Computed values

ZnMnO(PO4) (C2/c) by r2SCAN+U => electron DOS mass m_de 2.3 m_e, effective density of states in the conduction band at room temperature 8.5e+19 cm⁻³, energy distance to the next-lowest conduction band with the same spin orientation 1.71 eV, m_h 2.9 m_e, hole density-of-states effective mass 3.5 m_e, hole effective density of states (Nv) at room temperature 1.7e+20 cm⁻³
barium magnesium indium germanide (Ba2Mg3InGe4) (P-4m2, no. 115) by DFT (r2SCAN) => average imaginary part of the interband relative permittivity (800–2500 nm) 7.9
C24H24Cu2N6O12 (P-1, no. 2) by r2SCAN+rVV10 => ⟨V_Bader⟩(N) 10.0 Å³, ⟨V_Bader⟩(H) 4.8 Å³, ⟨V_Bader⟩(Cu) 10.0 Å³, ⟨V_Bader⟩(C) 9.4 Å³, ⟨V_Bader⟩(O) 15.4 Å³
Ga9As8N (P31m) by DFT (r2SCAN) => ratio of bulk to shear moduli (K/G) 1.56, v_l 5.18 km/s, v_t 3.04 km/s, Debye velocity 3.37 km/s, Θ_D 363 K, minimum lattice contribution to the thermal conductivity 0.82 W/(m K)